[ωB97M-V//r²SCAN+rVV10] H2 adsorbed on a freestanding MoS2 monolayer with one S vacancy per 16 top-layer S sites, coverage 0.72 per nm², intact (remark: not checked against measurements; at best metastable, as a reacted form is lower in r2SCAN+rVV10): adsorption energy (negative if bound) = -0.05 eV